Calculated properties

Pt$_2$SnBi (space group P-6m2, hexagonal)
functional: r2SCAN+rVV10
modulus of rigidity: 39 GPa
elastic modulus: 107 GPa

Nb5Si4 (space group Pnma)
functional: r²SCAN
calculated bandgap energy: 0.00 eV

PdAl16Ti7O40 (space group Pmm2)
functional: HSE06
V/N: 10.1 Å^3/atom

LiY2AgTe4 (space group P-4), (001) surface
functional: r2SCAN+rVV10
ionization potential: 5.25 eV

Na$_2$Y$_2$Cu(BO$_3$)$_3$ (space group Ima2, orthorhombic)
functional: r²SCAN
formation energy from the elements: -2.70 eV atom⁻¹

CuScS$_2$ (space group C2/m, monoclinic)
functional: r²SCAN
bulk modulus B: 77 GPa

ScRh$_6$SiAs$_3$ (space group P-6m2, hexagonal)
functional: r²SCAN
formation energy from the elements: -0.81 eV atom⁻¹

Nb6GaC4 (space group Cmcm)
functional: r²SCAN
modulus of rigidity: 138 GPa
elastic modulus: 346 GPa